First-principles data

AlGaNP (Pmm2, orthorhombic) | AM05 (remark: doubtful) | electronic DOS in a window of about ±0.2 eV centered on the Fermi energy: 0.041 states/eV per atom
C3Ta2W (P-3m1, trigonal) | DFT (PBE) | electronic DOS in a window of about ±0.2 eV centered on the Fermi energy: 0.376 states/eV per atom
NbO6Pb2Zr (P4mm, tetragonal) | revPBE | electronic DOS in a window of about ±0.2 eV centered on the Fermi energy: 0.267 states/eV per atom
WZrS4 (P-6m2), on the lattice of WMoS4 | LDA (VWN) (remark: doubtful) | electronic DOS in a window of about ±0.2 eV centered on the Fermi energy: 0.209 states/eV per atom
Mo2N (R-3m, rhombohedral) | r²SCAN+D3(BJ) | electronic DOS in a window of about ±0.2 eV centered on the Fermi energy: 0.535 states/eV per atom | average Fermi velocity: 4.109 10⁵ m/s
CdTi (P4/nmm, tetragonal) | r2SCAN meta-GGA | electronic DOS in a window of about ±0.2 eV centered on the Fermi energy: 0.574 states/eV per atom | average Fermi velocity: 3.683 10⁵ m/s
CoFe4 (Fmmm, orthorhombic) | DFT (PBE) (remark: doubtful) | electronic DOS in a window of about ±0.2 eV centered on the Fermi energy: 0.815 states/eV per atom
B2 AuZn | DFT-LDA | electronic DOS in a window of about ±0.2 eV centered on the Fermi energy: 0.234 states/eV per atom | average Fermi velocity: 15.28 10⁵ m/s